When the reaction O-SiH3* + HCOOH → O-SiH2(O2CH)* + H2 (co-reactant's ligand exchange; following O-H* + SiH3(NiPr2) → O-SiH3* + HNiPr2; the grafted Si is bonded to one O of the surface) on (101) surface of α-cristobalite SiO<sub>2</sub> with 4.9 Q³ silanols per nm² (1.63 nm² cell) is calculated with HSE06-D3(BJ)//r²SCAN+rVV10, the energy of the slab's lowest unoccupied state relative to the vacuum level after reaction and removal of any gas-phase product is -1.28 eV.